am-InGaZnO₄, Zn atom (bonded to 4 O; 3.84 Å from the defect) at interstitial H (charge -1; as a hydroxyl; nearest metals Zn at 2.3 Å, Ga at 2.5 Å, Zn at 2.8 Å, Ga at 2.9 Å and Ga at 3.2 Å) by LAK on r2SCAN geometries (remark: such values missed their lab check; a learned potential made the glass; it may ionize in a larger cell; metals trap two of the electrons, and in HSE06 such forms are almost never as stable as charge +1; includes a lasting rearrangement of the glass) => C_Q (e²qQ/h) of ⁶⁷Zn -22.3 MHz